Simulation summary

ordered Sc2Te0.75Se0.25 (Amm2, No. 38) / HISS / mean density of states in a window of roughly ±0.4 eV centred on EF: 0.638 states/eV per atom
TiSn3SSe7 (Pm, No. 6), -0.8% biaxial strain in the (001) plane / rev-vdW-DF2 / mean density of states in a window of roughly ±0.4 eV centred on EF: 0.339 states/eV per atom / E_strained − E_unstrained: 0.918 meV/atom / mean in-plane normal stress in the tension-positive convention: -0.711 GPa
MnNi2 (C2/m, No. 12), +2.25% uniaxial strain along [010] / r2SCAN / mean density of states in a window of roughly ±0.4 eV centred on EF: 1.002 states/eV per atom / largest local spin magnetic moment μ_spin: 3.652 μB
ScMn6Al2Ge4 (P-6m2, No. 187), spins ferromagnetic / r2SCAN / mean density of states in a window of roughly ±0.4 eV centred on EF: 0.548 states/eV per atom / degree of spin polarisation around EF: -19.94 % / largest local spin magnetic moment μ_spin: 2.451 μB